| Formula | Space group | System | Method | Calculated widest gap near the Fermi level [eV] | Calculated gap between filled and empty levels [eV] |
|---|---|---|---|---|---|
| B₄PN₃ | P-43m | neutral vacant phosphorus site, 64-atom cell | GGA-PBE | 1.921 | 0.000 |